First-principles data

- single adatom of F on a one-layer-thick WS2 sheet: HSE06+D3(BJ)//r2SCAN+rVV10 (remark: not checked against measurements) adsorption energy from the free atom (negative if bound) -1.051 eV